Relaxed structures from a DFT study of interstitial H near the interface of HfO2 on Si(001)

They can include metastable forms and reference structures, such as a clean host or a free molecule. Learned potentials proposed many of the starting structures, and made any amorphous part.

A periodic cell (H5Hf39O90Si104, charge -1), relaxed in r2SCAN:
238
Lattice="10.8885 0 0 0 10.8885 0 -0.3885 -0.5417 31.6355" pbc="T T T"
O 1.097 9.03 0.096
H 2.63 0.29 0.318
O 1.178 4.125 0.258
Si 7.624 8.363 0.378
Si 0.143 10.349 0.358
Si 5.338 10.685 0.427
Si 2.425 3.087 0.492
Si 7.438 3.157 0.743
Si 5.823 4.948 0.72
Si 10.851 5.146 0.674
Si 2.33 8.112 0.659
Si 1.597 1.048 1.3
Si 9.291 9.47 1.702
Si 6.514 1.311 1.837
Si 3.894 9.434 1.811
Si 3.958 4.098 1.932
Si 6.693 6.764 1.888
Si 9.314 3.955 1.956
Si 1.129 6.678 2.013
Si 10.793 2.475 3.047
Si 2.573 -0.046 3.145
Si 7.992 -0.026 3.123
Si 5.249 8.075 3.191
Si 10.606 8.126 3.192
Si 5.198 2.638 3.274
Si 2.558 5.38 3.318
Si 8.049 5.436 3.277
Si 9.353 1.334 4.513
Si 1.119 3.944 4.509
Si 1.13 9.518 4.498
Si 6.623 9.488 4.502
Si 3.849 1.289 4.609
Si 6.61 4.045 4.566
Si 3.889 6.778 4.622
Si 9.362 6.78 4.648
Si 5.267 -0.06 5.908
Si 10.665 -0.039 5.899
Si 2.49 2.668 5.934
Si 7.981 2.665 5.901
Si 5.248 5.394 5.949
Si 10.747 5.375 5.916
Si 2.492 8.159 5.905
Si 7.957 8.151 5.926
Si 1.14 1.305 7.28
Si 6.613 1.316 7.282
Si 3.872 4.027 7.297
Si 9.345 4.037 7.256
Si 1.179 6.762 7.294
Si 6.614 6.777 7.282
Si 3.885 9.486 7.264
Si 9.328 9.492 7.294
Si 2.529 -0.039 8.616
Si 10.692 2.687 8.635
Si 7.996 5.414 8.607
Si 5.234 8.121 8.633
Si 10.689 8.121 8.649
Si 7.969 -0.039 8.663
Si 5.248 2.668 8.651
Si 2.537 5.407 8.672
Si 3.862 1.31 10.006
Si 9.344 1.34 10.005
Si 1.159 4.034 10.024
Si 6.636 4.069 9.966
Si 9.335 6.746 10.014
Si 3.915 6.763 10.028
Si 1.19 9.489 9.983
Si 6.581 9.48 10.011
Si 10.74 -0.015 11.334
Si 8 2.742 11.337
Si 5.209 -0.045 11.375
Si 2.523 2.67 11.39
Si 5.289 5.388 11.371
Si 10.704 5.403 11.398
Si 2.545 8.141 11.359
Si 7.928 8.081 11.354
Si 6.566 1.42 12.622
Si 9.337 9.488 12.583
Si 3.92 4.026 12.722
Si 1.225 6.763 12.722
Si 1.176 1.318 12.791
Si 9.348 4.053 12.788
Si 6.607 6.722 12.802
Si 3.866 9.477 12.785
Si 7.975 0.042 13.807
Si 10.675 8.145 13.957
Si 5.258 2.692 14.13
Si 2.633 5.411 14.093
Si 5.206 8.08 14.141
Si 2.53 -0.035 14.191
Si -0.14 2.724 14.166
Si 7.984 5.368 14.203
Si 6.672 9.59 15.152
Si 9.229 1.317 15.302
Si 9.457 6.763 15.413
Si 1.107 9.417 15.431
Si 1.3 4.09 15.516
Si 3.952 1.3 15.564
Si 6.583 4.022 15.606
Si 3.91 6.721 15.64
Si 8.106 8.344 16.436
Si 10.317 10.603 16.563
Si 5.547 -0.014 16.749
Si 0.328 5.864 16.721
Si 1.972 7.617 16.663
Si 7.674 2.294 16.786
Si 2.904 2.963 16.889
Si 5.135 5.205 17.109
O 9.169 9.489 17.204
O 6.63 1.108 17.33
O 6.971 7.648 17.329
O 4.023 4.017 17.574
O 10.578 0.43 18.026
H 8.374 2.84 17.975
O 5 9.894 17.966
H 2.154 8.048 18.068
O -0.024 5.419 18.235
O 2.334 2.326 18.282
O 5.721 5.761 18.537
Hf 5.971 8.008 19.034
Hf 9.215 10.247 19.316
O 7.71 8.991 19.398
Hf 0.987 1.412 19.466
O 1.674 10.312 19.543
O 3.909 7.91 19.581
Hf 3.68 10.022 19.711
O 10.564 2.852 19.786
O 8.571 6.158 19.845
O 8.077 0.922 19.889
O 4.33 1.085 19.926
O 5.973 3.032 20.044
Hf 10.11 4.872 19.983
Hf 3.936 3.191 20.212
O 10.111 8.761 20.304
O 2.482 4.582 20.483
Hf 6.83 4.97 20.458
O 5.493 9.753 20.628
O 8.503 3.791 20.678
O 6.515 7.139 20.747
O 10.481 0.392 20.785
Hf 6.242 0.925 20.784
O 2.083 1.991 21.068
O 4.816 5.083 21.061
Hf 3.343 6.646 21.146
Hf 8.379 7.869 21.175
Hf 9.21 2.021 21.398
O 0.353 5.303 21.547
Hf 0.862 9.604 21.482
O 1.528 7.669 21.574
O 2.955 10.089 21.638
O 7.651 9.909 21.868
O 7.309 1.957 22.205
O 4.037 2.91 22.242
Hf 1.67 3.838 22.292
O 4.428 7.699 22.338
O 9.147 6.374 22.414
O 6.903 4.952 22.509
O 5.236 0.491 22.649
O -0.217 2.855 22.559
Hf 3.191 0.886 22.757
Hf 5.712 9.147 22.764
O 3.036 5.471 22.934
O 10.208 8.764 22.852
Hf 0.171 6.795 23.003
Hf 5.009 4.566 23.233
O 7.429 7.988 23.24
O 1.091 -0.196 23.251
O 9.246 0.797 23.388
O 2.047 2.296 23.69
Hf 8.64 9.787 23.713
Hf 7.851 6.033 24.023
Hf 0.217 1.517 24.099
Hf 6.793 1.512 24.125
O 0.876 5.076 24.067
O 1.648 7.775 24.34
O 5.924 3.253 24.423
O 6.718 10.383 24.399
O 3.308 -0.207 24.514
O 5.746 6.029 24.513
O 9.949 6.689 24.838
O 4.987 8.642 24.764
Hf 2.626 6.043 24.963
O 3.676 4.302 25.096
O 8.567 4.45 25.222
Hf 1.67 9.611 25.293
O 0.266 2.901 25.546
O 5.18 1.336 25.645
O 8.891 9.653 25.7
O 0.731 0.433 25.797
O 8.024 1.56 25.762
Hf 10.542 4.847 25.784
O 7.672 7.082 25.835
Hf 4.759 10.297 25.95
Hf 5.7 7.296 26.102
Hf 4.444 3.044 26.386
O 3.682 6.898 26.482
O 1.434 5.723 26.561
Hf 9.424 7.804 26.578
O 0.37 8.728 26.736
O 3.04 9.544 26.824
Hf 7.845 3.326 26.882
O 5.996 4.243 26.886
O 6.239 9.232 27.052
Hf 8.035 -0.107 27.319
O 2.553 2.733 27.315
Hf 0.518 1.869 27.371
O 9.82 3.436 27.376
O 9.907 6.035 27.519
O 9.84 0.546 27.863
O 4.507 0.343 27.981
O 7.134 1.728 28.024
Hf 2.397 6.756 28.141
O 6.151 6.774 28.11
O 8.912 8.941 28.202
O 1.451 0.276 28.556
O 4.779 2.992 28.718
O 3.728 5.35 28.662
Hf -0.046 9.759 28.678
O 7.858 4.354 28.757
Hf 5.898 4.928 28.89
Hf 3.136 10.003 28.912
Hf 10.156 4.68 29.044
O 1.658 8.527 29.027
O 0.589 3.032 29.086
Hf 2.564 3.684 29.122
O 6.956 -0.418 29.186
O 1.246 5.437 29.177
O 4.349 8.43 29.2
Hf 6.348 8.51 29.2
Hf 5.674 1.206 29.293
O 7.472 7.346 30.477
O 10.193 10.187 30.488
O 4.477 -0.039 30.618
O 2.855 2.532 30.708
O 5.368 4.845 30.793
H 7.234 2.275 30.887
O 9.789 5.122 30.931
H 2.627 6.881 31.161
O 6.08 9.006 31.542

A periodic cell (H5Hf39O90Si104, charge +1), relaxed in r2SCAN:
238
Lattice="10.8885 0 0 0 10.8885 0 -0.3885 -0.5417 31.6355" pbc="T T T"
O 6.547 9.627 0.01
O 1.399 9.42 0.2
O 1.229 4.209 0.269
Si 10.873 10.18 0.259
Si 7.628 8.389 0.388
Si 2.475 3.188 0.546
Si 5.447 10.791 0.468
Si 0 5.238 0.632
Si 7.51 3.208 0.747
Si 5.885 4.993 0.706
Si 2.461 8.252 0.705
H 0.432 0.779 0.896
Si 9.296 9.414 1.778
Si 6.6 1.392 1.892
Si 1.417 1.545 1.897
Si 9.346 4.082 1.94
Si 6.708 6.815 1.906
Si 3.991 9.55 1.876
Si 4.04 4.169 1.951
Si 1.179 6.783 1.962
Si 2.611 0.005 3.226
Si 8.06 0.034 3.152
Si 10.745 2.716 3.246
Si 5.316 8.164 3.243
Si 10.682 8.153 3.245
Si 5.257 2.699 3.31
Si 2.626 5.494 3.284
Si 8.078 5.509 3.31
Si 6.705 9.549 4.548
Si 9.399 1.34 4.59
Si 1.247 4.097 4.593
Si 6.659 4.105 4.599
Si 3.946 6.851 4.644
Si 1.18 9.551 4.561
Si 3.914 1.359 4.657
Si 9.405 6.827 4.686
Si 5.326 -0.01 5.942
Si 8.028 2.724 5.934
Si 10.734 -0.003 5.966
Si 2.56 2.732 5.986
Si 10.784 5.447 5.977
Si 5.297 5.455 5.974
Si 2.55 8.2 5.951
Si 8.017 8.203 5.97
Si 1.196 1.367 7.32
Si 6.666 1.364 7.314
Si 3.935 4.091 7.339
Si 9.395 4.08 7.295
Si 1.23 6.817 7.344
Si 6.66 6.83 7.312
Si 3.941 9.535 7.296
Si 9.377 9.535 7.343
Si 2.579 0.008 8.642
Si 8.036 5.458 8.633
Si 8.011 0.003 8.698
Si 5.3 2.717 8.682
Si 10.734 2.73 8.672
Si 2.581 5.449 8.71
Si 5.278 8.164 8.664
Si 10.732 8.164 8.693
Si 3.907 1.353 10.029
Si 9.382 1.379 10.034
Si 6.681 4.112 9.994
Si 9.372 6.784 10.043
Si 1.235 9.535 10.009
Si 6.619 9.519 10.039
Si 1.2 4.074 10.055
Si 3.956 6.806 10.057
Si -0.114 0.02 11.354
Si 5.24 -0.012 11.395
Si 2.558 2.702 11.412
Si 8.033 2.775 11.36
Si 5.322 5.422 11.393
Si 10.736 5.434 11.421
Si 7.958 8.112 11.377
Si 2.578 8.176 11.381
Si 6.592 1.453 12.635
Si 9.368 9.519 12.595
Si 3.952 4.058 12.738
Si 1.255 6.793 12.737
Si 1.206 1.349 12.808
Si 9.378 4.082 12.807
Si 6.636 6.751 12.822
Si 3.894 9.508 12.802
Si 7.995 0.067 13.812
Si 10.697 8.167 13.963
Si 5.28 2.714 14.142
Si 2.656 5.434 14.105
Si 2.551 -0.011 14.201
Si -0.119 2.746 14.18
Si 8.004 5.385 14.216
Si 5.225 8.102 14.151
Si 6.688 9.613 15.149
Si 9.241 1.341 15.305
Si 9.476 6.782 15.413
Si 1.128 9.436 15.432
Si 1.319 4.11 15.522
Si 3.969 1.321 15.57
Si 6.603 4.035 15.616
Si 3.927 6.744 15.65
Si 8.109 8.35 16.425
Si 10.325 -0.276 16.544
Si 5.555 -0.004 16.748
Si 0.344 5.883 16.717
Si 1.985 7.637 16.665
Si 7.684 2.302 16.8
Si 2.913 2.975 16.895
Si 5.144 5.213 17.102
O 9.177 9.495 17.186
O 6.638 1.114 17.336
O 6.968 7.655 17.311
O 4.032 4.029 17.582
O 10.576 0.441 18.006
H 8.384 2.846 17.989
O 4.994 9.894 17.95
H 2.151 8.074 18.069
O -0.015 5.424 18.223
O 2.36 2.334 18.298
O 5.737 5.764 18.529
Hf 5.962 7.999 19.018
Hf 9.214 10.23 19.281
Hf 0.977 1.393 19.44
O 7.701 8.984 19.387
O 1.65 10.287 19.512
O 3.891 7.877 19.552
Hf 3.652 9.985 19.675
O 10.559 2.836 19.77
O 8.553 6.15 19.812
O 8.069 0.895 19.86
O 4.302 1.049 19.922
Hf 10.089 4.856 19.945
O 5.951 3.007 19.992
Hf 3.918 3.16 20.154
O 10.103 8.734 20.26
Hf 6.805 4.953 20.409
O 2.456 4.543 20.458
O 8.478 3.772 20.626
O 5.463 9.714 20.598
Hf 6.227 0.888 20.74
O 6.5 7.134 20.739
O 10.469 0.371 20.765
O 4.791 5.052 21.018
O 2.063 1.954 21.053
Hf 3.309 6.599 21.099
Hf 8.376 7.842 21.141
Hf 9.187 2.008 21.354
Hf 0.833 9.563 21.441
O 0.327 5.262 21.519
O 1.493 7.631 21.547
O 2.919 10.064 21.61
O 7.594 9.893 21.861
O 7.284 1.942 22.147
O 4.031 2.867 22.204
Hf 1.64 3.79 22.252
O 4.384 7.655 22.298
O 9.109 6.324 22.378
O -0.244 2.811 22.543
O 6.871 4.929 22.461
O 5.234 0.462 22.617
Hf 3.197 0.87 22.694
Hf 5.678 9.086 22.709
O 10.137 8.71 22.796
O 3.013 5.416 22.901
Hf 0.131 6.747 22.963
Hf 4.994 4.509 23.185
O 7.396 7.954 23.229
O 1.023 -0.299 23.262
O 9.192 0.768 23.371
O 2.02 2.229 23.654
Hf 8.598 9.749 23.677
O 0.839 5.022 24.028
Hf 7.8 5.993 23.974
Hf 0.188 1.458 24.062
Hf 6.766 1.485 24.052
O 1.607 7.708 24.314
O 3.285 -0.269 24.447
O 5.987 3.248 24.379
O 6.644 10.351 24.421
O 5.683 5.984 24.477
O 4.942 8.57 24.717
O 9.901 6.636 24.799
Hf 2.594 5.967 24.904
O 3.635 4.212 25.06
O 8.521 4.404 25.17
Hf 1.646 9.574 25.186
O 5.1 1.337 25.547
O 0.224 2.837 25.516
O 7.977 1.507 25.73
Hf 10.485 4.779 25.725
O 8.85 9.597 25.662
O 0.72 0.381 25.784
O 7.608 7.001 25.823
Hf 4.79 10.268 25.833
Hf 5.632 7.238 26.065
Hf 4.352 2.979 26.384
O 1.379 5.616 26.502
O 3.625 6.801 26.465
Hf 9.356 7.737 26.515
O 0.319 8.677 26.696
O 3.049 9.456 26.73
Hf 7.762 3.288 26.802
O 5.902 4.191 26.869
O 6.209 9.193 27.01
Hf 7.984 -0.131 27.254
Hf 0.451 1.817 27.335
O 2.474 2.679 27.325
O 9.742 3.362 27.33
O 9.872 5.973 27.476
O 9.802 0.467 27.829
O 4.468 0.33 27.9
O 7.085 1.712 27.979
Hf 2.265 6.618 28.062
O 6.066 6.741 28.102
O 8.843 8.863 28.153
O 1.405 0.189 28.546
Hf -0.078 9.667 28.55
O 4.702 2.955 28.742
O 7.799 4.336 28.712
O 3.632 5.287 28.679
Hf 3.105 9.896 28.701
Hf 5.822 4.889 28.85
O 1.645 8.418 28.949
Hf 10.039 4.606 28.99
O 6.943 -0.428 29.138
O 0.494 2.949 29.082
Hf 2.472 3.607 29.132
Hf 6.413 8.494 29.134
Hf 5.615 1.165 29.235
O 1.155 5.337 29.154
O 4.45 8.574 29.322
O 10.076 9.986 30.416
O 7.499 7.385 30.501
O 4.558 0.116 30.734
O 2.786 2.451 30.742
O 5.383 4.867 30.787
H 7.351 2.306 30.919
O 9.769 5.127 30.9
H 2.694 7.044 31.165

A periodic cell (H5Hf39O90Si104, charge -1), relaxed in r2SCAN:
238
Lattice="10.8885 0 0 0 10.8885 0 -0.3885 -0.5417 31.6355" pbc="T T T"
O 1.376 4.404 0.156
O 1.384 9.354 0.171
H 10.594 2.266 0.432
Si 7.619 8.358 0.383
Si 0.145 10.409 0.365
Si 5.349 10.695 0.433
Si 2.385 3.128 0.482
Si 0.035 5.249 0.618
Si 7.46 3.188 0.725
Si 5.814 4.953 0.728
Si 2.437 8.23 0.73
Si 0.822 1.554 1.309
Si 9.324 9.436 1.694
Si 6.549 1.336 1.821
Si 9.346 4.043 1.866
Si 3.968 4.06 1.93
Si 6.674 6.785 1.895
Si 3.922 9.547 1.936
Si 1.151 6.774 1.995
Si 8.027 -0.024 3.092
Si 2.48 0.136 3.072
Si 10.711 2.645 3.16
Si 5.288 8.136 3.227
Si 10.648 8.172 3.233
Si 5.226 2.631 3.288
Si 2.597 5.431 3.266
Si 8.081 5.483 3.251
Si 9.366 1.303 4.532
Si 1.216 4.005 4.542
Si 6.655 4.062 4.54
Si 6.685 9.515 4.525
Si 1.218 9.571 4.482
Si 3.87 1.263 4.603
Si 3.922 6.802 4.614
Si 9.398 6.798 4.651
Si 5.31 -0.04 5.917
Si 10.728 -0.038 5.902
Si 2.564 2.676 5.941
Si 8.013 2.683 5.896
Si 5.292 5.409 5.931
Si 10.776 5.393 5.928
Si 2.52 8.174 5.9
Si 8.009 8.167 5.941
Si 1.179 1.332 7.277
Si 6.659 1.325 7.288
Si 3.925 4.047 7.3
Si 9.382 4.043 7.258
Si 1.222 6.773 7.299
Si 6.648 6.792 7.278
Si 3.925 9.493 7.258
Si 9.378 9.507 7.302
Si 2.565 -0.029 8.606
Si 10.727 2.697 8.641
Si 8.027 5.423 8.603
Si 5.266 8.129 8.633
Si 8.014 -0.027 8.669
Si 5.294 2.682 8.653
Si 2.575 5.412 8.674
Si 10.728 8.127 8.654
Si 3.898 1.317 9.998
Si 9.381 1.347 10.013
Si 1.195 4.042 10.027
Si 6.674 4.079 9.97
Si 3.948 6.771 10.03
Si 9.367 6.753 10.012
Si 1.228 9.499 9.981
Si 6.616 9.488 10.007
Si -0.114 -0.013 11.335
Si 8.031 2.746 11.341
Si 5.238 -0.041 11.37
Si 2.555 2.671 11.388
Si 5.318 5.392 11.373
Si 10.733 5.407 11.397
Si 2.575 8.146 11.359
Si 7.956 8.084 11.351
Si 6.591 1.423 12.62
Si 9.364 9.49 12.58
Si 3.947 4.028 12.721
Si 1.251 6.768 12.72
Si 1.206 1.319 12.791
Si 9.376 4.056 12.789
Si 6.635 6.725 12.802
Si 3.893 9.481 12.783
Si 7.995 0.04 13.803
Si 10.696 8.144 13.954
Si 5.28 2.69 14.13
Si 2.654 5.409 14.091
Si 5.228 8.079 14.138
Si 2.553 -0.036 14.19
Si -0.117 2.721 14.165
Si 8.005 5.365 14.202
Si 6.69 9.589 15.149
Si 9.247 1.315 15.298
Si 9.476 6.762 15.41
Si 1.127 9.415 15.428
Si 1.318 4.088 15.515
Si 3.97 1.299 15.564
Si 6.602 4.017 15.606
Si 3.929 6.719 15.636
Si 8.118 8.337 16.431
Si 10.332 10.597 16.556
Si 5.56 -0.021 16.748
Si 0.344 5.861 16.718
Si 1.989 7.615 16.658
Si 7.69 2.286 16.786
Si 2.916 2.956 16.89
Si 5.147 5.198 17.102
O 9.183 9.481 17.199
O 6.645 1.1 17.329
O 6.983 7.643 17.326
O 4.034 4.013 17.57
O 10.585 0.426 18.019
H 8.39 2.83 17.976
O 5.006 9.885 17.962
H 2.168 8.048 18.062
O -0.013 5.414 18.23
O 2.349 2.319 18.286
O 5.732 5.754 18.53
Hf 5.97 7.997 19.026
Hf 9.221 10.233 19.303
O 7.707 8.987 19.398
Hf 0.989 1.398 19.459
O 1.668 10.295 19.537
O 3.904 7.888 19.574
Hf 3.673 10 19.702
O 10.568 2.84 19.781
O 8.571 6.15 19.837
O 8.08 0.903 19.878
O 4.328 1.061 19.925
O 5.97 3.015 20.03
Hf 10.107 4.86 19.97
Hf 3.935 3.169 20.204
O 10.106 8.746 20.298
Hf 6.823 4.956 20.441
O 2.474 4.557 20.479
O 5.481 9.726 20.622
O 8.499 3.777 20.66
O 6.511 7.127 20.737
O 10.48 0.378 20.779
Hf 6.244 0.891 20.774
O 4.808 5.062 21.047
O 2.079 1.967 21.067
Hf 3.334 6.62 21.136
Hf 8.373 7.855 21.167
Hf 9.205 2.009 21.385
O 0.343 5.283 21.54
Hf 0.853 9.583 21.476
O 1.516 7.649 21.57
O 2.946 10.071 21.631
O 7.619 9.909 21.874
O 7.305 1.939 22.183
O 4.037 2.886 22.237
Hf 1.659 3.814 22.284
O 4.416 7.672 22.328
O 9.133 6.357 22.405
O 6.893 4.95 22.488
O 5.233 0.475 22.641
O -0.227 2.831 22.557
Hf 3.189 0.871 22.745
O 10.183 8.744 22.844
Hf 5.692 9.123 22.76
O 3.029 5.437 22.93
Hf 0.157 6.771 22.997
Hf 5.012 4.537 23.225
O 7.412 7.973 23.232
O 1.072 -0.233 23.254
O 9.227 0.779 23.389
O 2.035 2.268 23.683
Hf 8.619 9.769 23.709
Hf 7.832 6.015 24.012
Hf 0.207 1.488 24.096
Hf 6.778 1.497 24.099
O 0.858 5.045 24.054
O 1.636 7.739 24.335
O 5.986 3.257 24.389
O 6.678 10.363 24.418
O 3.297 -0.24 24.492
O 5.721 6.008 24.507
O 9.926 6.659 24.825
O 4.961 8.611 24.755
Hf 2.614 5.998 24.951
O 3.665 4.249 25.102
O 8.54 4.428 25.208
Hf 1.658 9.582 25.272
O 0.253 2.867 25.547
O 5.124 1.35 25.604
O 8.868 9.63 25.691
O 0.722 0.404 25.799
O 7.992 1.526 25.758
Hf 10.512 4.81 25.77
O 7.643 7.059 25.824
Hf 4.766 10.289 25.915
Hf 5.67 7.272 26.099
Hf 4.376 3.005 26.436
O 1.405 5.681 26.538
O 3.657 6.85 26.479
Hf 9.397 7.776 26.559
O 0.347 8.694 26.716
O 3.042 9.514 26.795
Hf 7.793 3.297 26.855
O 5.941 4.205 26.89
O 6.222 9.215 27.041
Hf 8.001 -0.131 27.31
Hf 0.474 1.836 27.378
O 2.498 2.713 27.36
O 9.771 3.393 27.354
O 9.874 5.999 27.496
O 9.81 0.506 27.863
O 4.485 0.339 27.956
O 7.086 1.705 28.012
Hf 2.343 6.695 28.119
O 6.122 6.745 28.105
O 8.87 8.902 28.185
O 1.422 0.231 28.563
O 4.744 2.966 28.748
O 7.824 4.332 28.743
O 3.675 5.306 28.679
Hf -0.07 9.712 28.659
Hf 5.854 4.902 28.891
Hf 3.124 9.952 28.851
Hf 10.079 4.646 29.026
O 1.646 8.476 28.994
O 0.515 2.993 29.1
O 1.185 5.399 29.148
O 6.927 -0.434 29.188
Hf 2.485 3.653 29.173
O 4.367 8.434 29.209
Hf 6.359 8.485 29.192
Hf 5.635 1.18 29.298
O 7.469 7.339 30.483
O 10.156 10.056 30.469
O 4.41 -0.058 30.636
O 2.813 2.43 30.708
O 5.356 4.856 30.801
H 7.23 2.31 30.866
O 9.775 5.179 30.904
H 2.697 6.989 31.215
O 6.076 9.005 31.553

A periodic cell (H5Hf39O90Si104, charge -1), relaxed in r2SCAN:
238
Lattice="10.8885 0 0 0 10.8885 0 -0.3885 -0.5417 31.6355" pbc="T T T"
O 1.066 3.832 0.18
O 1.251 9.286 0.22
Si 2.382 2.802 0.256
Si 7.57 8.328 0.356
Si 5.316 10.688 0.436
Si 0.144 10.481 0.478
Si 0.001 4.983 0.613
Si 7.408 3.104 0.74
Si 5.76 4.872 0.696
Si 2.345 8.163 0.682
Si 9.279 9.4 1.666
Si 1.18 1.28 1.825
Si 3.895 3.876 1.808
Si 6.519 1.26 1.858
Si 9.273 3.937 1.93
Si 1.141 6.592 1.911
Si 6.631 6.713 1.855
Si 3.873 9.455 1.878
Si 10.604 8.025 3.137
Si 7.979 10.771 3.114
Si 10.638 2.51 3.221
Si 2.576 5.272 3.202
Si 5.233 8.048 3.204
Si 2.485 10.811 3.222
Si 5.171 2.574 3.269
Si 8.002 5.399 3.265
Si 1.148 3.935 4.53
Si 1.112 9.391 4.511
Si 6.618 9.43 4.52
Si 3.842 1.228 4.631
Si 9.277 1.212 4.581
Si 6.585 3.98 4.555
Si 3.863 6.682 4.57
Si 9.348 6.722 4.625
Si 2.493 2.619 5.947
Si 7.939 2.609 5.921
Si 5.235 5.339 5.931
Si 10.724 5.328 5.918
Si 2.48 8.046 5.9
Si 7.959 8.091 5.926
Si 5.257 10.767 5.923
Si 10.663 10.753 5.912
Si 1.13 1.247 7.273
Si 6.589 1.256 7.305
Si 3.867 3.985 7.305
Si 9.331 3.976 7.254
Si 1.165 6.69 7.31
Si 6.602 6.72 7.271
Si 3.869 9.406 7.251
Si 9.315 9.427 7.312
Si 2.522 -0.1 8.602
Si 10.684 2.631 8.632
Si 7.985 5.361 8.601
Si 5.228 8.066 8.629
Si 7.961 -0.091 8.674
Si 5.234 2.624 8.663
Si 2.527 5.347 8.686
Si 10.682 8.063 8.659
Si 3.848 1.256 10.001
Si 9.336 1.292 10.008
Si 1.149 3.976 10.029
Si 6.629 4.024 9.969
Si 3.907 6.716 10.03
Si 9.322 6.693 10.015
Si 1.183 9.442 9.982
Si 6.569 9.428 10.013
Si 10.738 -0.058 11.333
Si 7.996 2.702 11.338
Si 5.202 -0.087 11.373
Si 2.516 2.617 11.391
Si 5.284 5.348 11.373
Si 10.698 5.357 11.396
Si 7.921 8.036 11.353
Si 2.542 8.102 11.359
Si 6.559 1.383 12.618
Si 9.331 9.448 12.579
Si 3.912 3.985 12.716
Si 1.217 6.727 12.716
Si 1.171 1.275 12.795
Si 9.342 4.015 12.79
Si 6.601 6.684 12.803
Si 3.861 9.441 12.786
Si 7.972 0.008 13.801
Si 10.674 8.115 13.955
Si 5.257 2.662 14.127
Si 2.628 5.378 14.083
Si 5.206 8.05 14.14
Si 2.529 -0.068 14.194
Si -0.142 2.69 14.163
Si 7.981 5.337 14.203
Si 6.67 9.564 15.151
Si 9.226 1.287 15.294
Si 9.452 6.74 15.41
Si 1.104 9.389 15.434
Si 1.294 4.065 15.507
Si 3.95 1.278 15.56
Si 6.578 3.999 15.604
Si 3.905 6.692 15.629
Si 8.109 8.327 16.439
Si 10.317 10.583 16.566
Si 5.548 -0.028 16.743
Si 0.323 5.841 16.711
Si 1.971 7.588 16.658
Si 7.677 2.275 16.777
Si 2.901 2.948 16.876
Si 5.13 5.191 17.106
O 9.17 9.471 17.205
O 6.634 1.09 17.323
O 6.972 7.632 17.329
O 4.019 4 17.566
O 10.572 0.425 18.022
H 8.385 2.822 17.961
O 5 9.888 17.962
H 2.159 8.005 18.066
O -0.029 5.411 18.226
O 2.316 2.317 18.26
O 5.706 5.76 18.531
Hf 5.965 8.019 19.024
Hf 9.204 10.264 19.319
O 7.7 9.007 19.385
Hf 0.979 1.428 19.464
O 1.675 10.33 19.543
O 3.908 7.935 19.577
Hf 3.683 10.047 19.715
O 10.556 2.868 19.775
O 8.57 6.176 19.841
O 8.071 0.948 19.882
O 4.331 1.11 19.908
O 5.973 3.054 20.042
Hf 10.107 4.89 19.982
Hf 3.935 3.216 20.211
O 10.105 8.781 20.305
O 2.484 4.609 20.47
Hf 6.83 4.99 20.46
O 5.497 9.782 20.628
O 8.501 3.811 20.674
O 6.511 7.157 20.737
O 10.475 0.412 20.782
Hf 6.238 0.957 20.781
O 2.083 2.019 21.057
O 4.817 5.108 21.062
Hf 3.347 6.677 21.145
Hf 8.373 7.892 21.168
Hf 9.206 2.043 21.392
O 0.356 5.337 21.537
Hf 0.865 9.634 21.48
O 1.534 7.701 21.568
O 2.96 10.117 21.639
O 7.673 9.934 21.851
O 7.305 1.985 22.203
O 4.036 2.94 22.236
Hf 1.671 3.874 22.282
O 4.434 7.731 22.335
O 9.153 6.408 22.411
O -0.22 2.891 22.54
O 6.909 4.976 22.511
O 5.23 0.517 22.648
Hf 3.184 0.916 22.761
Hf 5.718 9.184 22.755
O 3.033 5.506 22.925
O 10.227 8.803 22.856
Hf 0.178 6.834 22.997
O 1.097 -0.145 23.235
Hf 5.007 4.602 23.229
O 7.434 8.021 23.227
O 9.24 0.833 23.385
O 2.046 2.34 23.682
Hf 8.649 9.816 23.71
Hf 7.861 6.071 24.021
Hf 6.811 1.537 24.129
Hf 0.212 1.562 24.087
O 0.878 5.122 24.059
O 1.649 7.825 24.336
O 5.896 3.266 24.418
O 6.741 10.415 24.373
O 3.296 -0.154 24.532
O 5.762 6.069 24.501
O 9.96 6.745 24.839
O 4.997 8.697 24.754
Hf 2.63 6.092 24.96
O 3.695 4.367 25.084
O 8.577 4.494 25.217
Hf 1.653 9.652 25.303
O 0.266 2.953 25.523
O 5.224 1.347 25.665
O 8.896 9.708 25.707
O 0.704 0.474 25.78
O 8.037 1.603 25.77
Hf 10.555 4.906 25.778
O 7.686 7.143 25.821
Hf 4.742 10.33 25.96
Hf 5.713 7.338 26.083
Hf 4.484 3.085 26.349
O 3.688 6.972 26.456
O 1.453 5.771 26.563
Hf 9.437 7.864 26.587
O 0.381 8.777 26.757
O 3.023 9.585 26.836
Hf 7.868 3.377 26.884
O 6.032 4.307 26.855
O 6.234 9.278 27.056
O 2.584 2.76 27.249
Hf 8.041 -0.052 27.327
Hf 0.552 1.928 27.344
O 9.845 3.492 27.367
O 9.91 6.091 27.507
O 9.835 0.616 27.885
O 4.497 0.387 27.998
O 7.134 1.776 28.034
O 6.16 6.829 28.086
Hf 2.427 6.878 28.139
O 8.927 9.008 28.223
O 1.443 0.333 28.507
O 4.803 3.056 28.638
O 3.767 5.476 28.65
O 7.878 4.405 28.738
Hf -0.073 9.843 28.737
Hf 5.923 4.976 28.872
Hf 3.105 10.078 28.917
O 0.649 3.114 29.038
Hf 2.601 3.817 29.04
Hf 10.2 4.734 29.021
O 4.289 8.452 29.149
O 1.626 8.616 29.069
O 6.922 -0.375 29.198
O 1.259 5.556 29.164
Hf 6.294 8.552 29.183
Hf 5.669 1.269 29.288
O 7.418 7.353 30.443
O 4.42 -0.019 30.645
O 10.261 10.312 30.577
O 2.997 2.961 30.713
O 5.433 4.811 30.778
H 7.239 2.207 30.892
O 9.8 5.049 30.922
H 1.892 0.994 31.048
H 2.622 7.014 31.13
O 6.012 8.978 31.54
